orthorhombic BaCaGa₄O₈ (Imm2); r2SCAN; valence-band separation Ev1 − Ev2: 0.03 eV
tetragonal LaCuGa₃ (I4̄m2); r2SCAN; absolute value of the nuclear quadrupole coupling constant of copper: 16.0 MHz; position of the highest-frequency peak in the copper NQR spectrum: 7.98 MHz